Computed values

[GW (G0W0 from r2SCAN)] zinc aluminum zirconium nitride ZnAl2ZrN4 [Pm]: calculated electronic band gap = 3.8 eV
[r²SCAN] L12 VPd3, +0.8% (111) biaxial strain (remark: not the ground state): a-axis length = 3.892 Å, crystal density = 10.43 g/cc, mean distance to the closest neighbouring atom = 2.740 Å, smallest first-neighbour distance of palladium = 2.740 Å, maximum first-shell Pd–neighbour separation r_max = 2.763 Å, ε_zz (z normal to the (111) plane) = -0.459 %
[GGA-PBEsol] strontium gallium germanide SrGa2Ge2 [P-3m1]: E_form = -0.4 eV/atom
[HSE] cobalt tin antimonide CoSnSb [F-43m]: near-Fermi-level density of states (DOS, window half-width ≈ 0.2 eV) = 0.334 states/eV per atom, mean magnitude of the group velocity on the Fermi surface = 5.954 10⁵ m/s